Simulation summary

PBEsol + Boltzmann transport predicts that MoPt2-type Pt2W (remark: the same calculation in r2SCAN missed its lab check) has a phonon-limited resistivity at 373 K (along a) of 9.79 μΩ cm, a phonon-limited resistivity at 373 K (along b) of 22.0 μΩ cm, a phonon-limited resistivity at 373 K (along c) of 39.1 μΩ cm and a phonon-limited resistivity at 373 K (averaged over directions) of 17.3 μΩ cm.
r2SCAN + Boltzmann transport predicts that In4NiCa [Cmcm] (remark: this method missed its lab check) has a phonon-limited resistivity at 373 K (along a) of 12.2 μΩ cm, a phonon-limited resistivity at 373 K (along b) of 26.7 μΩ cm, a phonon-limited resistivity at 373 K (along c) of 19.5 μΩ cm and a phonon-limited resistivity at 373 K (averaged over directions) of 17.6 μΩ cm.